- rhombohedral SrLaScSnO6 (R3): MACE-MPA-0 (machine-learned potential) (remark: doubtful: the cell and its end members may not have kept one structure) SrLa2SnO6–SrSc2SnO6 mixing energy (R3 endmembers as reference) -66.46 meV/atom